Calculated properties

Cl on Al's site in Nb3Al in Pm-3n was studied in PBEsol + defect scattering theory (remark: not checked against measurements; the lattice has imaginary phonons in one or more functionals; may not be converged with the cell's size; may depend on the cell's size), where its dilute-limit defect resistivity per at.% equals 51.8 μΩ cm per at.%.
The reaction Si-O + H2O → Si-OH + H-O of one molecule with one Si-O bond in amorphous carbon-doped silicon oxide (SiCOH) with a methyl/Si molar ratio of two thirds (represented by Si27C18O45H54) (precursor state, intact molecule beside a representative 1.61 Å bond in a 145° Si–O–Si bridge, target Si bound to 4 O, departing O to 2 Si) was studied in r2SCAN+rVV10 (remark: the glass is a bond-switching model), where its Bader charge on the attacked Si atom equals 3.27 e, its Bader charge q(O) of the leaving atom equals -1.64 e, its Bader charge q of the O from the incoming molecule equals -1.27 e and its Bader effective charge of the H atom that undergoes transfer equals 0.63 e.
the [Mn(NH3)(OH)(H2O)4]⁺ cation in water (geometry: octahedral, multiplicity: 6) was studied in B3LYP-D4/C-PCM with no outer waters, where its Mn–NH3 bond length equals 2.249 Å, its d(Mn–OH) equals 2.025 Å, its length of the shortest Mn–OH₂ bond equals 2.294 Å and its longest Mn–O(H2O) bond equals 2.312 Å.
Chlorine on the nitrogen site in gallium(III) nitride (charge +2, atom: Ga with 3 N at 1.88 to 1.89 Å and 1 Cl at 2.37 Å, 2.4 Å from the defect) was studied in PBEsol ΔSCF on r2SCAN geometries (remark: such values missed their lab check, which had only other elements), where its Ga 2p BE shift vs. pristine crystal equals 1.43 eV.
Within HSE, V_O defect in amorphous InGaZnO4 (model 8 (168 atoms/cell), Fermi level at E_C, reservoir ½O2) (remark: a learned potential made the glass; not checked against measurements; corrected for the glass's own relaxation; a lower path may be missing) is found to have a ΔE_f(min) + ΔE_m(long-range) for charge state +2 of 3.66 eV.
Within LDA, tetragonal (P42/nmc) Hf0.5Zr0.5O2 with Ge on 25% of the cation sites (stress-free, one quasi-random Hf12Zr12Ge8O64 cell) (remark: not checked against measurements; the tetragonal cell is distorted, and is tetragonal only on average; the atoms moved further after the cell was relaxed, which leaves some stress) is found to have a smallest of the three pseudocubic lattice parameters of 4.929 Å, a middle pseudocubic lattice parameter of 4.973 Å and a max(a_pc, b_pc, c_pc) of 5.189 Å.
the gas-phase reaction Ir(Me-amd)(cod) + NH3 → Ir(NH2)(cod) + HMe-amd (Me-amd: N,N'-dimethylacetamidinato, cod: 1,5-cyclooctadiene) was studied in r2SCAN-D4//PBE0-D3(BJ) (remark: not checked against measurements; a species has a lower, rearranged form), where its enthalpy of reaction at 298 K equals 149.1 kJ mol⁻¹.
Within GGA-PBEsol, the step along [1-210] (that of faces tilted towards (10-10)) on the (10-11) surface of Ru in P63/mmc (unreconstructed, terrace ending in a close pair of planes, one layer high, from the vicinal (40-43) surface with terraces 18.2 Å wide, lowest-energy edge termination in PBEsol, whose least coordinated atom is Ru with 8 neighbours, mean over the Ru atoms with 9 neighbours within 3.15 Å) is found to have an atomic shift from the bulk-truncated position perpendicular to the vicinal plane (positive toward the vacuum) of -0.05 Å, an average bond length change relative to bulk of -0.9 % and a centroid of the occupied d-projected DOS with respect to E_F of -2.72 eV.
vacancy-compensated Lu-doped Pca2₁ Hf0.5Zr0.5O2, Lu on 6.25% of cation sites and vacancies on 1.56% of O sites (fully relaxed, single Hf15Zr15Lu2O63 SQS) was studied in r2SCAN+rVV10, where its one third of the trace of the static dielectric tensor at fixed strain equals 22.6, its static dielectric constant along the long a axis at fixed strain equals 19.7, its constant-strain static dielectric constant, b-axis component equals 23.9 and its ε_33^S (static, polar axis c) equals 24.1.
Within HSE06 (relaxed in HSE06), F on O's site in amorphous In-Ga-Zn oxide (In:Ga:Zn = 5:1:6) (at an O site originally bonded to In at 2.14 Å, In at 2.20 Å, In at 2.21 Å) (remark: a learned potential made the glass; not checked against measurements; one site in one model; includes a lasting rearrangement of the glass) is found to have a (−1/+1) thermodynamic transition level below the conduction band edge of -0.75 eV.
Within DD-PBE0 on HSE06 geometries, an oxygen vacancy defect in alpha-quartz silicon dioxide in P3221 (charge -1, spin 1/2, about C1 symmetry, nucleus: Si with 3 O at 1.67 to 1.70 Å and 1 Si at 2.43 Å, with the most spin) (remark: a lower, rearranged state exists) is found to have a net spin within the atom's Voronoi cell of 0.385 electrons.
Iridium on the zinc site in zinc(II) oxide was studied in HSE (remark: spin-orbit coupling matters here, and is left out; less sure for a partly filled d or f shell; the host's gap may be too narrow), where its (+2/+3) thermodynamic transition level above the valence band edge equals 0.73 eV, its (+2/+3) thermodynamic transition level below the conduction band edge equals 1.81 eV, its (+1/+2) thermodynamic transition level above the valence band edge equals 1.53 eV, its (+1/+2) thermodynamic transition level below the conduction band edge equals 1.01 eV, its (0/+1) thermodynamic transition level above the valence band edge equals 2.30 eV and its (0/+1) thermodynamic transition level below the conduction band edge equals 0.25 eV.
Within binary-encounter-Bethe (BEB) theory on Hartree-Fock orbitals with an ωB97M-V threshold, gaseous GeMeEt (name: ethyl(methyl)germanium) (remark: not checked against measurements) is found to have a total electron-impact ionization cross section at 10 eV of 0.587 Å², a total electron-impact ionization cross section at 12 eV of 1.34 Å², a total electron-impact ionization cross section at 15 eV of 2.59 Å², a total electron-impact ionization cross section at 20 eV of 5.50 Å², a total electron-impact ionization cross section at 30 eV of 9.41 Å² and a total electron-impact ionization cross section at 50 eV of 12.3 Å².
Zn single atom on a free-standing 1H-TaS2 monolayer with a single O-for-S substitution in the top S layer (initial adsorption site, atom arriving from below) was studied in rev-vdW-DF2, where its Bader charge on the Zn atom equals 0.79 e, its Hirshfeld magnetic moment of Zn equals 0.00 μB, its total spin magnetic moment equals 0 μB, its shortest Zn–S distance d_min equals 2.31 Å and its shortest Zn–Ta distance d_min equals 2.88 Å.
A defect pair of an oxygen vacancy defect and an oxygen vacancy defect in monoclinic hafnium dioxide (charge +1, spin 1/2, on the O site with 4 Hf at a mean 2.20 Å and the O site with 3 Hf at a mean 2.08 Å, about C1 symmetry, nucleus: Hf with 5 O at 2.03 to 2.23 Å, 3.43 Å from the atom with the most spin) was studied in HSE (remark: hardly checked against measurements for such a metal; the orbital term is left out, and may be large; the isotropic part lacks core polarization), where its isotropic component of the ¹⁷⁷Hf hyperfine tensor equals -15.1 MHz and its dipolar ¹⁷⁷Hf hyperfine coupling constant T (A∥ = a_iso + 2T) equals 8.58 MHz.
Within transition-state theory on optB88-vdW//r2SCAN+rVV10, (cyclopentadienyl)tris(dimethylamido)hafnium adsorbed on a full inhibitor layer of hexafluoroacetylacetone (enol) (bound by Hhfac + NH2* → C5HO2F6* + NH3; 1.7 per nm²), less one molecule per cell, on amorphous Si3N4 surface with 4.3 NH2 nm⁻² and 4.3 NH nm⁻² (10 Pa gas pressure, 1.16 nm² cell) (remark: not checked against measurements; one patch of a glass that a learned potential made; the slab has a lower form; with estimated vibrations) is found to have a lg θ_eq for molecular adsorption at 250 °C, with no reactions considered of -2.7.
Within transition-state theory on optB88-vdW//r2SCAN+rVV10, the reaction BuNH2 → C4H10N* + H* (by N-H scission, with the H going to the surface's N; BuNH2 = butylamine) on bare TiN(100) (1.16 nm² cell, gas at 10 Pa) (remark: r2SCAN+rVV10 missed its lab check on sticking probabilities) is found to have a log10 of the surface reaction rate constant relative to the adsorbed state, k in s⁻¹, T = 250 °C of 3.7.
Within r2SCAN-D4//ωB97X-D3(BJ), the gas-phase dissociation Mo(iPrCp)H → MoH + iPrCp (remark: not checked against measurements; a ground state's spin is unsure) is found to have a dissociation energy at 0 K of 2.76 eV.
Within optB88-vdW on rev-vdW-DF2 geometries, an ordered monolayer of the thiol C12H26S (R-SH → RS* + ½ H2, R = dodecyl) on bare (111)-oriented platinum surface (molecules packed at 4.28 per nm², 2 to a cell) (remark: not checked against measurements) is found to have an energy of reaction per attached molecule starting from the unfunctionalised substrate and the gas (negative if downhill) of -2.81 eV.
Within GGA-PBEsol, tetragonal Hf0.5Zr0.5O2:In,Ta (P42/nmc, 6.25% In and 6.25% Ta relative to all cations) (fully relaxed, single Hf14Zr14In2Ta2O64 SQS) (remark: the same calculation in r2SCAN+rVV10 missed its lab check) is found to have a one third of the trace of the static dielectric tensor at fixed strain of 70.4, a smallest principal value of ε_r^S (static) of 19.1, a middle principal static relative permittivity at fixed strain of 89.7 and a maximum principal value of the clamped static dielectric tensor (constant strain) of 102.5.
Gd-substituted wurtzite GaN (8.33% cation-site substitution) ((0001)-oriented film at +3% epitaxial strain, biaxial, one Ga44Gd4N48 special quasirandom structure, uniform switching through the hexagonal layered (h-BN-type) phase) was studied in GGA-PBEsol, where its switched charge density along c divided by two (P_s) equals 115.2 μC/cm².
Within r2SCAN+rVV10, an O atom (in CH3O; bonded to C, and to 3 La of the surface; accepting an H bond from O) of reacted MeOH (split into CH3O (on La) and H (on La and O)) on bare (0001)-oriented slab of hexagonal La2O3 (adsorbed at an areal density of 0.83/nm²) (remark: other products may be lower) is found to have a bonded O–C distance of 1.39 Å, a closest O–La contact distance to the surface of 2.54 Å, a longest adsorbate–surface O–La bond of 2.93 Å, a H-to-acceptor distance in the hydrogen bond received from oxygen of 1.76 Å and a Δz above the uppermost heavy atom of the adsorbate-free surface of 1.1 Å.
the gas-phase dissociative ionization e⁻ + As(OMe)3 → As(OMe)2⁺ + OCH3 + 2 e⁻ was studied in PBE0-D3(BJ)//ωB97X-D3(BJ) (remark: not checked against measurements), where its 0 K thermochemical limit for the reaction equals 10.11 eV.
4H-SiC (space group P6₃mc) in which Sb replaces 2.78% of the C atoms (1.3×10²¹ cm⁻³) (neutral dopants periodically arranged on hexagonal sites (4 Si neighbors, symmetry 3m), undoped lattice constants from r2SCAN, SOC omitted) was studied in LAK on r2SCAN geometries (remark: not checked against measurements; another form is close in energy, and other methods may prefer it; the valence band edge is ill-defined), where its shift caused by doping in the lowest of the levels split from the top of the valence band equals -0.263 eV, its spectral weight of the lowest VBM-derived level equals 61 %, its dopant-induced energy shift of the second-lowest-lying state split from the valence-band edge equals 0.696 eV and its spectral weight of the second-lowest sublevel of the split valence band edge equals 33 %.